Formula; Space group; Functional; Result
hexagonal TlAs4O6Br; P6/mmm; r2SCAN+rVV10; "electron effective mass for density of states calculations 2.6 m_e; effective density of states in the conduction band at 300 K 1.1e+20 per cm³; energy difference between the first and second conduction bands 0.01 eV; hole effective mass mp* 1.1 m_e; hole DOS effective mass 2.6 m_e; effective density of states in the valence band at 300 K 1.1e+20 per cm³"
tetragonal Sc4Ru3Cu; P4/mmm; r2SCAN; "Bader volume averaged over Sc sites 10.3 Å3; Bader volume averaged over Ru sites 23.6 Å3; Bader volume averaged over Cu sites 18.9 Å3"
Th3P4-type Gd3S4; -; HSE06; theoretical Eg 0.0 eV
monoclinic CsBiGeTe3; P2_1/m; r2SCAN shifted to the HSE06 gap + spin-orbit coupling; "refractive index along the b axis at 589 nm 3.81; n (λ = 589 nm, E at 24° to a) 3.66; n (λ = 589 nm, E at 47° to c) 4.23"
tetragonal LiAcAsH; P4/nmm; HSE06; "theoretical min. direct gap 1.03 eV; bandgap calculated with spin–orbit coupling (SOC) 0.94 eV; theoretical minimum direct band gap with spin-orbit coupling 1.01 eV"
tetragonal AuInTe2; I-42m; r2SCAN+rVV10; "bulk/shear modulus ratio 2.59; longitudinal elastic wave velocity (vl) 2.23 km s⁻¹; vt 1.12 km s⁻¹; mean sound velocity vm 1.26 km s⁻¹; Debye temperature θD 116 K; minimum lattice thermal conductivity 0.24 W/m-K"
triclinic C26H24Cl2N8NiO10S2; P-1; r2SCAN+rVV10; Bader partial charge averaged over Cl sites 3.29 e
rhombohedral BaMgPdGa; R3m; r2SCAN; "closest Pd–Ga contact distance 2.61 Å; closest Mg–Pd contact distance 2.70 Å; closest Ba–Mg contact distance 3.39 Å"
Pd4Ga3; R-3; r2SCAN; average interband contribution to Im(ε) in the 800–2500 nm range 49
monoclinic Zr3Te; P2_1/m; r2SCAN; "σ_abs/V for a small spherical nanoparticle in water at λ = 400–700 nm 14 μm²/μm³; σ_abs/V for a small spherical nanoparticle in water at λ = 700–1350 nm 5.2 μm²/μm³"
orthorhombic LaCuZn2; Cmcm; r2SCAN; "principal EFG component Vzz at the La site -9.08 ×10²¹ V/m²; EFG asymmetry parameter η at the La site 0.53; magnitude of CQ(La) 45.2 MHz; La NQR frequency ν_NQR (highest line) 9.41 MHz; principal EFG component Vzz at the Cu site 7.96 ×10²¹ V/m²; EFG asymmetry parameter η at the Cu site 0.12"
tetragonal Ti3Cu2Au2; I4/mmm; r2SCAN; "plasma energy 3.27 eV; Fermi-surface rms average of vF 4.27 ×10⁵ m/s; λ × ρ0 20.2 ×10⁻¹⁶ Ω m²; ωp,min 2.19 eV; ωp,max 3.69 eV; electrical resistivity times electron mean free path (ρ·λ) for transport along the best axis 15.9 ×10⁻¹⁶ Ω m²"
Sr4CuGa3; Pmm2; r2SCAN; mean atomic volume 30 Å³ per atom
CsBiFeCl6; C2; r2SCAN+U+rVV10; local magnetic moment on Fe 3.63 μB
monoclinic Sr2Mn(PO4)(P2O7); P2_1/c; r2SCAN+U; local magnetic moment on Mn 3.38 μB
SrMg3; R-3m; r2SCAN; "bare Drude plasma energy 4.38 eV; lowest bare plasma energy over all polarisations 4.27 eV; ħω of the lowest plasmon 9.79 eV; plasmonic quality factor −ε1/ε2 at 633 nm 1.1; solar-weighted absorptance of an optically thick sample 24 %; light transmittance τv of a 10 nm layer 36 %"
tetragonal NaGdTiO4; P4/nmm; r2SCAN; "rigidity modulus 56.8 GPa; tensile modulus 148 GPa; Poisson's ratio σ 0.30; density 5.53 g/cm^3; incompressibility K 125 GPa; Ranganathan–Ostoja-Starzewski anisotropy index 0.55"
monoclinic CaPt8P2; C2/m; r2SCAN; formation energy -0.6 eV atom⁻¹
FeZr(PO4)3; Pna21; r2SCAN+U; conduction-band effective mass along a 21 m_e
GdICl2; C2/m; r2SCAN+rVV10; "Bader volume averaged over Gd sites 16.9 Å3; Bader volume averaged over I sites 52.7 Å3; Bader volume averaged over Cl sites 34.2 Å3"
monoclinic CaMg11Pd; C2/m; r2SCAN; "Ca 3d PDOS at EF (states/eV/Ca atom) 1.21; Pd 4d PDOS at EF (states/eV/Pd atom) 0.16"
rhombohedral Pu7O12; R-3; r2SCAN+U; "Pu 6d PDOS at EF (states/eV/Pu atom) 0.030; Pu 5f PDOS at EF (states/eV/Pu atom) 2.10; O 2p PDOS at EF (states/eV/O atom) 0.055"
LaNiAuSi2; I-4m2; r2SCAN; incompressibility 125 GPa
orthorhombic H3B3O6; Pnma; r2SCAN+rVV10; "bulk/shear modulus ratio 2.46; longitudinal elastic wave velocity (vl) 4.32 km s⁻¹; vt 2.22 km s⁻¹; mean sound velocity vm 2.48 km s⁻¹; Debye temperature θD 352 K; minimum lattice thermal conductivity 1.1 W/m-K"
tetragonal SrNbIr2Al; I-4m2; r2SCAN; "ε″ (interband, 0.5 eV) 45; ε″ (interband, 0.75 eV) 40; ε″ (interband, 1 eV) 26; ε″ (interband, 1.25 eV) 22; ε″ (interband, 1.5 eV) 16; ε″ (interband, 2 eV) 19"
monoclinic Ag2VO3F; P2_1/c; r2SCAN shifted to the HSE06 gap; "refractive index in the long-wavelength limit 2.27; ion-clamped dielectric constant 5.16; index of refraction at 589 nm 2.41; birefringence in the long-wavelength limit 0.069; birefringence at a wavelength of 589 nm 0.092; Abbe value 10"
tetragonal Sc2MgZn2; P4/mbm; r2SCAN; "plasma energy 3.51 eV; Fermi-surface rms average of vF 3.98 ×10⁵ m/s; λ × ρ0 16.6 ×10⁻¹⁶ Ω m²; ωp,min 2.65 eV; ωp,max 4.78 eV; electrical resistivity times electron mean free path (ρ·λ) for transport along the best axis 9.00 ×10⁻¹⁶ Ω m²"
trigonal Rb6V3Br14; P3; r2SCAN+U+rVV10; net magnetization 0.3 μ_B/atom
orthorhombic La5Sn13; Immm; r2SCAN; DOS(EF) 0.38 per eV per atom
monoclinic Li3Ce2MnSe6; C2/m; r2SCAN; "local magnetic moment on Ce 0.63 μB; local magnetic moment on Mn 4.46 μB"
Tl3ZnCl5; I4/mcm; r2SCAN+rVV10; effective mass of electrons 0.73 m_e
cubic InTi4S8; F-43m; r2SCAN; "n(In 5s) per atom summed over filled states 1.0; In 5s-band center vs. EF (occupied states) -7.73 eV; n(In 5p) per atom summed over filled states 1.5; n(Ti 3d) per atom summed over filled states 2.7; Ti 3d-band center vs. EF (occupied states) -3.06 eV; n(S 3p) per atom summed over filled states 4.6"